Simulation summary

According to r2SCAN + spin-orbit coupling, conduction-band electrons in SnBi₃Ag₃Se₈ (space group R3̄m) (remark: The undoped crystal's own electrons and holes change the coefficient by 10 μV/K or more up to 10¹⁹ per cm³ at 300 K, up to 10²⁰ at 600 K and up to 10²⁰ at 900 K, and the second set's often at heavier doping and lower temperature too. Those values, of which some even have their sign reversed, hang on the gap, and on giving electrons and holes the same relaxation time. r2SCAN usually makes a gap too narrow. HSE06 gives these bands a gap of 0.45 eV) has a Seebeck coefficient at 900 K and a carrier concentration of 1e+18 cm⁻³ of 94 μV K⁻¹, a Seebeck coefficient at 900 K and a carrier concentration of 1e+19 cm⁻³ of 78 μV K⁻¹, a Seebeck coefficient at 900 K and a carrier concentration of 1e+20 cm⁻³ of -65 μV K⁻¹ and a Seebeck coefficient at 900 K and a carrier concentration of 1e+21 cm⁻³ of -84 μV K⁻¹.
According to r2SCAN and r2SCAN+rVV10, BaSiSe₃ (space group C2/m) has an ε_∞ of 5.53, an ionic dielectric constant ε_ion of 8.67, a refractive index n of 2.35, a double refraction of 0.206, a sub-bandgap reflectance of 0.162 and an electronic polarizability of 20.3 Å³ per formula unit.
At the HSE level, A-site-ordered perovskite Fe₄Cu₃LuO₁₂ shows an ε_∞ of 7.86, a refractive index n of 2.80, a double refraction of 0.000, a sub-bandgap reflectance of 0.225 and an electronic polarizability of 33.0 Å³ per formula unit.
According to r2SCAN+rVV10, SnSeS (space group C2/m) (at 300 K) has a phonon frequency below which 50% of the heat is carried for a grain size of 100 nm of 68 1/cm and a phonon frequency below which 90% of the heat is carried for a grain size of 100 nm of 122 1/cm.
At the r²SCAN level, GaSr₆N₅ (space group P6₃/mcm) shows a fixed-lattice dE_VBM/dT at 300 K of 0.24 meV/K, a zero-point renormalization of the valence band maximum at fixed lattice parameters of 127 meV and an electron–phonon renormalisation of the valence band maximum at 300 K with fixed lattice parameters of 168 meV.
According to r²SCAN, Cu2BeGeS4 (space group I-42m) has an average linear thermal expansion coefficient at 100 K of 3.8 ppm/K, an average linear thermal expansion coefficient at 200 K of 7.9 ppm/K, an average linear thermal expansion coefficient at 300 K of 9.6 ppm/K, an average linear thermal expansion coefficient at 400 K of 10.4 ppm/K, an average linear thermal expansion coefficient at 500 K of 10.8 ppm/K and an average linear thermal expansion coefficient at 700 K of 11.2 ppm/K.
According to r²SCAN, CsSr(N3)3 (space group C2/c) has an ε_∞ of 2.79, an ionic dielectric constant ε_ion of 4.29, a refractive index n of 1.67, a double refraction of 0.325, a sub-bandgap reflectance of 0.063 and an electronic polarizability of 16.3 Å³ per formula unit.
According to r²SCAN, BaCaAg2P2 (space group P-3m1) has an ε_∞ of 11.5, an ionic dielectric constant ε_ion of 17.0, a refractive index n of 3.40, a double refraction of 0.526, a sub-bandgap reflectance of 0.297 and an electronic polarizability of 26.0 Å³ per formula unit.
According to r²SCAN, wurtzite aluminum antimonide has a powder d_eff of 32.2 pm/V, a largest second-harmonic generation d coefficient for all-parallel polarisations of 72.5 pm/V and a Miller's ratio of 0.044 pm/V.
At the r2SCAN+rVV10 level, AuTe₂S (space group P1̄) (remark: without LO-TO splitting) shows a highest-frequency Γ mode without LO–TO splitting of 237 1/cm.
According to HSE06 + spin-orbit coupling, hole transport in HgCu₂O₄ (space group I4₁/a) has a Seebeck coefficient at 900 K and a carrier concentration of 1e+18 cm⁻³ of 829 μV K⁻¹, a Seebeck coefficient at 900 K and a carrier concentration of 1e+19 cm⁻³ of 644 μV K⁻¹, a Seebeck coefficient at 900 K and a carrier concentration of 1e+20 cm⁻³ of 446 μV K⁻¹ and a Seebeck coefficient at 900 K and a carrier concentration of 1e+21 cm⁻³ of 250 μV K⁻¹.
At the r2SCAN + spin-orbit coupling level, hole transport in TlHf₂C MAX phase (remark: The undoped crystal's own electrons and holes change the coefficient by 10 μV/K or more up to 10²¹ per cm³ at 300 K, up to 10²¹ at 600 K and up to 10²¹ at 900 K, and the second set's often at heavier doping and lower temperature too. Those values hang on the overlap, and on giving electrons and holes the same relaxation time. r2SCAN can close a real gap. HSE06 gives these bands no gap) shows a Seebeck coefficient at 600 K and a carrier concentration of 1e+18 cm⁻³ of 12 μV K⁻¹, a Seebeck coefficient at 600 K and a carrier concentration of 1e+19 cm⁻³ of 12 μV K⁻¹, a Seebeck coefficient at 600 K and a carrier concentration of 1e+20 cm⁻³ of 12 μV K⁻¹ and a Seebeck coefficient at 600 K and a carrier concentration of 1e+21 cm⁻³ of 13 μV K⁻¹.